Crystal & Symmetry & Functional & r²SCAN bandgap excluding SOC [eV] \\
\hline
Nb$_3$SeI$_3$Br$_3$Cl & P3m1, no. 156 & DFT (r2SCAN) & 0.88 \\